Calculated properties

Q: What does DFT (PBEsol) give for the band of the Si-O stretch of OH bonded to Si (mixed with the wag of CH2 bonded to C and Ru; motion of the slab's own bonds; the higher in wavenumber of 2 such; one mode per cell) at the reacting site after the step O-H* + Ru(EtCp)(dmpd) → O-Ru(dmpd)* + EtCpH (dmpd = 2,4-dimethylpentadienyl) on α-cristobalite SiO2(101) slab bearing 4.9 single silanols (≡Si-OH) per square nanometer of surface (cell covering 1.6 square nanometres) (remark: such values missed their lab check in r2SCAN+rVV10; the product may have lower forms)?
A: The harmonic wavenumber is 934 cm-1.